Compound & Space group & Case & Theory & Surface formation energy [J m-2] \\
\hline
Pd5Ge & C2/m & (001) surface, ending in half a plane of Pd over Pd & r2SCAN & 1.57 \\
C7H7KO6S & P-1 & (001) surface, ending in 2 O over K & r²SCAN+rVV10 & 0.18 \\